First-principles data

[HSE06+rVV10 on r²SCAN+rVV10 geometries] one Ni atom on a free-standing octahedral (1T) HfS2 monolayer missing one S atom from the upper face and a nearest S atom from the lower face, adsorption geometry, 46-atom sheet under periodic boundary conditions (remark: the spin state depends on the k-mesh): HOMO energy relative to the vacuum level on the atom's side = -5.11 eV, LUMO level, with the atom-side vacuum level as zero = -4.83 eV
[binary-encounter-Bethe (BEB) theory on Hartree-Fock orbitals with an ωB97M-V threshold] gaseous SeCl3, name: selenium trichloride (remark: not checked against measurements): peak value of the total electron ionisation cross-section Q_ion = 12.8 Å², electron impact energy at maximum σ_ion = 69 eV
[rev-vdW-DF2//r²SCAN+rVV10] 4H-SiC(0001) surface with each outermost Si atom capped by a single H, reaction Si-H* + Hf(NMe2)4 → Si-NMe2* + HfH(NMe2)3 (Hf(NMe2)4 = tetrakis(dimethylamido)hafnium), 0.98 nm² surface unit cell (remark: not checked against measurements; on the hexagonally stacked one of this polytype's two terraces; the gaseous product is hardly bound there): energy change of reaction from isolated reactants to adsorbed products = 1.41 eV
[r²SCAN ΔSCF on r²SCAN+rVV10 geometries] clean α-Al2O3(0001), F atom (bonded to C; F-C 1.33 Å; one of 3 alike) of intact adsorbed hexafluorobutadiene, θ = 0.73 nm⁻² (remark: not checked against measurements): F 1s XPS peak shift on the binding-energy scale (zero at F bonded to C in gas-phase C4F6, with its heavy neighbor 1.31 Å away) = -2.49 eV, initial-state part of the F 1s shift (relative to F bonded to C in gaseous C4F6, 1.31 Å from its heavy neighbour) = -1.49 eV, final-state (screening) part of the F 1s shift (relative to F bonded to C in gaseous C4F6, 1.31 Å from its heavy neighbour) = -1.00 eV
[r²SCAN+rVV10] (La, Al) co-substituted perovskite SrTiO3 (1 La on Sr sites and 1 Al on Ti sites per 4 formula units), lowest-energy configuration found, (001) film under -2% biaxial strain, space group P2, pseudocubic axes with a ≤ b (remark: this method missed its lab check; for one orientation of the dopants; r2SCAN+rVV10 missed a lab check of how strain shifts anatase's soft mode; omits the quantum motion that keeps real SrTiO3 non-polar): ω_soft (E ∥ a) = 107 1/cm, frequency of the b-polarised soft phonon = 118 1/cm, frequency of the soft mode polarized along c = 141 1/cm, Δε_soft/ε_ion along a = 0.12, proportion of the ionic dielectric response along b arising from the soft phonon = 0.12, fraction of the c-axis ionic permittivity due to the soft mode = 0.71
[scalar-relativistic r²SCAN] two-atom system of uncharged Ge and W in free space, lowest unrestricted SCF solution located: total spin squared ⟨S²⟩ at an interatomic distance of 1.4 Å = 6.02, total spin squared ⟨S²⟩ at an interatomic distance of 1.5 Å = 6.03, total spin squared ⟨S²⟩ at an interatomic distance of 1.6 Å = 6.04, total spin squared ⟨S²⟩ at an interatomic distance of 1.8 Å = 6.07, total spin squared ⟨S²⟩ at an interatomic distance of 2 Å = 6.19, total spin squared ⟨S²⟩ at an interatomic distance of 2.2 Å = 6.15
[r²SCAN-D4//ωB97X-D3(BJ)] the gas-phase dissociative electron attachment e⁻ + Ni(OAc)2 → Ni(OAc) + OAc⁻ (remark: not checked against measurements; a ground state's spin is unsure): 0 K thermochemical limit for the reaction = 1.31 eV
[r2SCAN] rhombohedral yttrium oxyfluoride, Si replacing F: number of singly occupied orbitals in the -3 charge state = 0.0, number of singly occupied orbitals in the -4 charge state = 1
[harmonic transition-state theory on RPBE//rev-vdW-DF2] loss of one Cl atom from adsorbed AlH3Cl to the surface, forming AlH3* and Cl*, on Al-terminated CuAl2(001) (θ phase): base-10 logarithm of the forward reaction rate constant in s⁻¹ at 200 °C = 10.1, base-10 logarithm of the forward reaction rate constant in s⁻¹ at 300 °C = 10.7, base-10 logarithm of the forward reaction rate constant in s⁻¹ at 400 °C = 11.1, base-10 logarithm of the per-site reverse rate constant in s⁻¹ at 300 °C and unit coverages = 10.1
[r2SCAN] P solute at the Σ19(116)[1-10] symmetric tilt GB in bcc Mo, solute in place of Mo, solute density per area 3.27 nm⁻²: minimum P–Mo separation = 2.47 Å, Bader partial charge on the P solute = -1.18 e, additional expansion perpendicular to the boundary plane vs. the clean boundary = -0.30 Å
[CCSD(T)//PBE0-D3(BJ)] gas-phase reaction HfH → Hf + H (remark: not checked against measurements; spin-orbit coupling is treated only roughly): DH_298 (bond dissociation enthalpy) = 246.9 kJ/mol
[r2SCAN] CdPd3O4 in Pm-3n, No. 223: a = 5.757 Å [measured: a = 5.741 Å (NaxPt3O4 type)]